Compound, Space group, System, Functional, Substitution energy [eV]
Ta2NbSi6, C222, "Hf substituting for Nb, 1 in 4", PET-OMat-S (machine-learned potential), 0.39